Computed values

Q: What does LAK on r²SCAN geometries give for β-Ga2O3 (C2/m) containing Ge_Ga defects at 6.3×10²⁰ cm⁻³ (1.67% of all Ga sites) (periodic array of neutral dopants, site beside 4 O, at the undoped r2SCAN lattice, site symmetry m, no spin-orbit coupling) (remark: the same calculation in HSE06 missed its lab check; another form is close in energy, and other methods may prefer it)?
A: The Fermi level above the valence band edge is 4.012 eV, the rise of the absorption edge is 0.776 eV, the optical effective mass of the electrons is 0.394 m_e and the unscreened plasma energy is 1.49 eV.

Q: What does r²SCAN give for β-Ga2O3 (C2/m) with Zr on 2.5% of the Ga sites (9.5×10²⁰ cm⁻³) (periodic array of neutral dopants, site beside 6 O, at the undoped r2SCAN lattice, no spin-orbit coupling) (remark: the same calculation in HSE06 missed its lab check)?
A: The Fermi level above the valence band edge is 4.057 eV, the rise of the absorption edge is 1.098 eV, the optical effective mass of the electrons is 0.437 m_e and the unscreened plasma energy is 1.73 eV.

Q: What does LAK on r²SCAN geometries give for fluorine-doped P6₃mc ZnO with 2.08% substitution on the oxygen sublattice (8.8×10²⁰ dopant atoms/cm³) (periodic array of neutral dopants, at the undoped r2SCAN lattice, no spin-orbit coupling) (remark: the same calculation in HSE06 missed its lab check)?
A: The Fermi level above the valence band edge is 2.437 eV, the rise of the absorption edge is 1.091 eV, the optical effective mass of the electrons is 0.442 m_e and the unscreened plasma energy is 1.66 eV.

Task: estimate the LAK on r²SCAN geometries result for F-43m GaAs containing 6.9×10²⁰ cm⁻³ of Sn_Ga defects (3.12% of Ga sites) (periodic array of neutral dopants, at the undoped r2SCAN lattice, no spin-orbit coupling) (remark: the same calculation in HSE06 missed its lab check; the sampled k-points may miss some valleys).
Answer: Fermi level above the valence band edge 1.930 eV, rise of the absorption edge 0.567 eV, optical effective mass of the electrons 0.221 m_e and unscreened plasma energy 2.07 eV

Q: What does LAK on r²SCAN geometries give for germanium (space group Fd-3m) with a substitutional bismuth concentration of 1.4×10²¹ atoms/cm³ (3.12 at.%) (periodic array of neutral dopants, at the undoped r2SCAN lattice, no spin-orbit coupling, conduction band edge taken at L) (remark: the same calculation in HSE06 missed its lab check; the Fermi level is uncertain; the sampled k-points may miss some valleys)?
A: The Fermi level above the valence band edge is 1.123 eV and the rise of the absorption edge is 0.368 eV.

Task: estimate the r²SCAN result for beta-Ga2O3 (C2/m) containing 3.2×10²¹ tungsten atoms per cubic centimeter in place of 8.33% of its gallium atoms (periodic array of neutral dopants, site beside 6 O, at the undoped r2SCAN lattice, site symmetry m, no spin-orbit coupling) (remark: the same calculation in HSE06 missed its lab check; dopant states pin the Fermi level, so the carrier count is an estimate).
Answer: Fermi level above the valence band edge 3.621 eV and rise of the absorption edge 0.638 eV

Task: estimate the TASK on r²SCAN geometries result for titanium-doped P6₃mc ZnO with 2.08% substitution on the zinc sublattice (8.8×10²⁰ dopant atoms/cm³) (periodic array of neutral dopants, at the undoped r2SCAN lattice, no spin-orbit coupling) (remark: the same calculation in HSE06 missed its lab check; the Fermi level is uncertain).
Answer: Fermi level above the valence band edge 3.396 eV and rise of the absorption edge 1.513 eV

Q: What does TASK on r²SCAN geometries give for GaN (P63mc) with O on 2.78% of the N sites (1.2×10²¹ cm⁻³) (periodic array of neutral dopants, at the undoped r2SCAN lattice, no spin-orbit coupling) (remark: the same calculation in HSE06 missed its lab check)?
A: The Fermi level above the valence band edge is 4.123 eV, the rise of the absorption edge is 1.328 eV, the optical effective mass of the electrons is 0.449 m_e and the unscreened plasma energy is 1.94 eV.

Task: estimate the r²SCAN result for Ge (Fd-3m) with P on 0.781% of the Ge sites (3.4×10²⁰ cm⁻³) (periodic array of neutral dopants, at the undoped r2SCAN lattice, no spin-orbit coupling, conduction band edge taken at L) (remark: the same calculation in HSE06 missed its lab check; the Fermi level is uncertain; the sampled k-points may miss some valleys).
Answer: Fermi level above the valence band edge 0.717 eV and rise of the absorption edge 0.351 eV

Task: estimate the TASK on r²SCAN geometries result for hexagonal SiC (4H, P6₃mc) with 1.0×10²¹ As atoms/cm³ occupying 2.08% of the Si positions (periodic array of neutral dopants, site beside 4 C (quasi-cubic), at the undoped r2SCAN lattice, site symmetry 3m, no spin-orbit coupling) (remark: the same calculation in HSE06 missed its lab check; another form is close in energy, and other methods may prefer it).
Answer: Fermi level above the valence band edge 3.269 eV, optical effective mass of the electrons 0.450 m_e and unscreened plasma energy 1.76 eV

Q: What does HSE06 on r²SCAN geometries give for F-43m SiGe containing 3.7×10²⁰ cm⁻³ of P_Si defects (1.56% of Si sites) (ordered alloy, periodic array of neutral dopants, at the undoped r2SCAN lattice, no spin-orbit coupling) (remark: this method missed its lab check)?
A: The Fermi level above the valence band edge is 1.216 eV, the optical effective mass of the electrons is 0.335 m_e and the unscreened plasma energy is 1.23 eV.

Task: estimate the TASK on r²SCAN geometries result for SnO2 (space group P42/mnm) with 1.56% of the O atoms replaced by H (8.6×10²⁰ cm⁻³) (periodic array of neutral dopants, at the undoped r2SCAN lattice, no spin-orbit coupling) (remark: the same calculation in HSE06 missed its lab check; the Fermi level is uncertain).
Answer: Fermi level above the valence band edge 3.667 eV and rise of the absorption edge 1.180 eV